We ran r2SCAN+rVV10 on zinc-blende MnTe and found that its nearest neighbours (Mn–Te) is 2.72 Å. When LiHoF4 (space group I4_1/a, #88) is calculated with DFT-r2SCAN, the nearest neighbours (Li–F) is 1.88 Å and the nearest neighbours (Ho–F) is 2.23 Å. When Sr2CuAgAs2 (space group P-6m2, #187) is calculated with DFT-r2SCAN, the nearest neighbours (Ag–As) is 2.54 Å, the nearest neighbours (Cu–As) is 2.54 Å and the nearest neighbours (Sr–Cu) is 3.29 Å. When MoPd9Zn2 (space group P4/mmm, #123) is calculated with DFT-r2SCAN, the nearest neighbours (Pd–Zn) is 2.70 Å, the nearest neighbours (Mo–Pd) is 2.72 Å and the nearest neighbours (Pd–Pd) is 2.72 Å.